PtAl7 (Fmmm); r2SCAN+SOC; cell volume per atom: 15 A^3/atom
Au2WNb (Pmmm, #47), using the NbWIr2 cell parameters; PBEsol+DMFT; largest lasting magnetic moment of any d shell in the paramagnetic regime: 0.146 Bohr magnetons; maximum instantaneous local moment of a d shell: 1.728 Bohr magnetons; quasiparticle mass enhancement: 1.048
Co3Si (P6_3/mmc, #194), +1% biaxial strain parallel to (10-10); PET-MAD-S 1.6 (machine-learned potential); strain energy: 2.937 meV per atom; direction-averaged in-plane stress σ_ip (positive for tension): 4.628 GPa
ordered Sn0.125Si0.875 (P-4m2, #115), -1.2% biaxial strain parallel to (001); GFN1-xTB (tight binding); strain energy: 2.513 meV per atom; direction-averaged in-plane stress σ_ip (positive for tension): -1.421 GPa
LaKS2 (R-3m, #166), ε_[1-100] = -3%, uniaxial; PBEsol+D3; lowest zone-center optical phonon frequency (negative if imaginary): 99.45 cm^-1
Al2Ga2P2BiSb (Pmm2, #25); HISS (remark: without LO-TO splitting); highest phonon wavenumber at q = 0 (without LO–TO splitting): 406 cm^-1
Sr2PAt (R-3m, #166); PET-MAD-S 1.6+D3(BJ) (machine-learned potential); cell volume per atom: 36 A^3/atom
ZnSrOS (P6_3mc, #186), using the BaZnOS cell parameters; HSE06 hybrid DFT; calculated band-gap energy: 3.3 eV